Simulation summary

- interstitial H atom near the interface of Al2O3 with Al0.25Ga0.75N(0001), 2.4 Å into amorphous Al2O3 from interface 1, Ga face (0001) of Al0.25Ga0.75N against Al2O3, bonded to 1 O at charge +1 and to 3 Al at charge -1: TASK (remark: one site in one model; a metastable level in HSE06; the same calculation in HSE06 missed its lab check) thermodynamic charge transition level ε(0/-1) referenced to the Al0.25Ga0.75N valence band maximum 0.84 eV
- an N vacancy near the interface of Si3N4 on the polar faces of Al0.25Ga0.75N, 3.4 Å into the amorphous Si3N4 from interface 1, the metal face, (0001), of Al0.25Ga0.75N against Si3N4, at a site bonded to 3 Si: HSE06 (remark: one site in one model; includes a wider rearrangement of the stack; this method missed its lab check) thermodynamic charge transition level ε(+1/0) referenced to the Al0.25Ga0.75N valence band maximum 2.90 eV, Ec − E(+1/0), Al0.25Ga0.75N 0.82 eV, defect level (+1/0) above EV of a-Si3N4 2.30 eV, thermodynamic transition level (+1/0), energy below the conduction band minimum of amorphous Si3N4 2.14 eV, thermodynamic charge transition level ε(0/-1) referenced to the Al0.25Ga0.75N valence band maximum 2.97 eV, Ec − E(0/-1), Al0.25Ga0.75N 0.75 eV